Calculated properties

* Ca2SnS4 (Cmmm), (201) surface: r²SCAN+rVV10 surface energy per unit area 0.5 J m⁻²
* Na5NdO4 (Immm), (011) surface: r2SCAN (remark: may be polar) surface energy per unit area 0.7 J m⁻²